First-principles data

DFT (r2SCAN) run on VW4Ge2Si8 (Fmm2) finished: electronic density of states near the Fermi level (within about 0.4 eV) = 0.229 states/eV per atom
HSE12s run on CoAu2CuSn4 (P3m1), neutral Au vacancy (next to 1 Au, 1 Cu and 6 Sn), 32-atom cell finished: electronic density of states near the Fermi level (within about 0.4 eV) = 0.367 states/eV per atom
HSE12 run on MnPd7 intermetallic (No. 225), neutral interstitial H (H_i), 32 atoms per supercell (remark: not the ground state) finished: electronic density of states near the Fermi level (within about 0.4 eV) = 0.386 states/eV per atom, spin polarization P close to the Fermi level = -62.83 %, M_tot per cell = 27.37 μB, largest on-site spin moment = 4.510 μB
DFT-PBEsol run on InAl5N3P3 (No. 156), Ge at the P position (GeP) (next to 3 Al and 1 In), on 1 of 12 sublattice sites finished: electronic density of states near the Fermi level (within about 0.4 eV) = 0.110 states/eV per atom